DFT results

With r²SCAN, we obtain for a normal Si–Si bond plus one extra F atom near the interface of SiO2 with strain-relaxed Si0.5Ge0.5(001) (0.7 Å deep in Si0.5Ge0.5, measured from interface 2) (remark: one site in one model; the passivant doesn't stay bonded at the defect; not checked against measurements) an E_bind(F) w.r.t. F_i 8.8 Å into Si0.5Ge0.5, positive if bound, E_F = E_midgap of Si0.5Ge0.5 of 1.08 eV and a binding energy (bound if positive) versus interstitial F at a depth of 8.8 Å in Si0.5Ge0.5, Fermi energy at the CBM of Si0.5Ge0.5 of 1.08 eV.